LaCuAg3Si2 in No. 38, (001) plane strained biaxially by +3% by DFT (PBEsol) => calculated band gap 0.0 eV
CaTiAs2O8 in No. 12, with the lattice vectors of CaTiP2O8 by hybrid DFT (HSE06) => calculated band gap 4.0 eV